r2SCAN gives Cu2HgPbSe2Te2 in No. 5 (-3% axial strain along [001] at fixed cross-section) an electronic density of states near the Fermi level (within about 0.2 eV) of 0.222 states/eV per atom, a strain energy per atom of 5.504 meV/atom and a uniaxial tensile stress (negative in compression) of -2.011 GPa.
PBEsol gives PbMn2F6 in No. 162 (NM calculation) a cell volume per atom of 13.3 Å^3/atom.